DFT results

HSE06 hybrid DFT predicts that a neutral Ta vacancy (site 2 of 7) in Ta7NbC4 (P3m1) (48-atom cell) has a calculated energy gap between occupied and unoccupied states of 0.000 eV.

PET-OMAD-S (machine-learned potential) predicts that neutral V(Hf) in HfTi₂TaN₄ (Pmm2) (32-atom cell, from the pure elements) has a defect formation energy of 4.0 eV.

r2SCAN meta-GGA predicts that the (110) surface of LaRhGe (I41md) (12.2 Å film) has an E_vac − EF of 3.4 eV.

r2SCAN meta-GGA predicts that the (100) surface plane of SrZn₂InGa (I4mm) (6.6 Å film) has an E_vac − EF of 3.6 eV.

HSE06 hybrid DFT gives Hg6TeS5 (P1) a calculated VBM–CBM gap of 1.5 eV.

r2SCAN+rVV10 predicts that Cl substituting for F (next to 1 V) in Cs2VF4 (I4/mmm) (1 in 20) (remark: not the ground state) has a ΔE_sub of 2.1 eV.

DFT (PBEsol) predicts that the (001) surface plane of Tl₂HgSiTe₄ (I4̄2m) (14.0 Å film) has an E_vac − EF of 5.1 eV.

PET-OMat-S+D3(BJ) (machine-learned potential) predicts that Sn substituting for Ge in Zn2GeO4 (I41/amd) (1 in 4) has a ΔE_sub of 0.6 eV.

DFT (PBEsol) predicts that TaTe₂Br₂ (C2/m) has a D(E) averaged from about 0.2 eV below to about 0.2 eV above EF of 0.382 states/eV per atom, a VRH shear modulus G of 15.90 GPa, a Young's modulus (Voigt–Reuss–Hill average) of 40.67 GPa, a Poisson's ratio νH in the Hill approximation of 0.279, a polycrystalline P-wave velocity of 2.678 km s⁻¹ and a vt (polycrystal) of 1.483 km s⁻¹.

HSE12 gives Al(Ga) (4-fold site) in SrRh₂Ga₂ (Cmme) (1 in 12) a D(E) averaged from about 0.4 eV below to about 0.4 eV above EF of 0.292 states/eV per atom.

r2SCAN meta-GGA predicts that Pb(Al) (site 1 of 3) in InAl₃B₂P₆ (P3m1) (1 in 9) has a lattice constant a of 3.712 Å, a lattice constant c of 18.79 Å, a mean dopant–neighbour distance over the 4 closest atoms of 2.603 Å and a volume change per atom of 2.322 %.

r2SCAN+rVV10+SOC gives the (0001) surface plane of TiW₃ (R3̄m) (4.6 Å film) a D(E) averaged from about 0.2 eV below to about 0.2 eV above EF of 1.320 states/eV per atom.

HSE06 hybrid DFT predicts that the (101) surface plane of Sc₃PdGa₂ (P4/mmm) (9.4 Å film) (remark: doubtful: it includes the strain energy of another functional's geometry) has a surface energy of 1.5 J/m^2.

r2SCAN meta-GGA gives SrAg2Al2 (P4/nmm) a D(E) averaged from about 0.4 eV below to about 0.4 eV above EF of 0.498 states/eV per atom.

r2SCAN meta-GGA gives the (110) surface plane of Au₃Ag₂ (I4/mmm) (4.0 Å film) (remark: doubtful) an E_vac − EF of 5.0 eV.

HISS+SOC gives the (001) surface plane of Cs₂PdH₂ (Pnnm) (16.3 Å film) an electron affinity of 0.9 eV.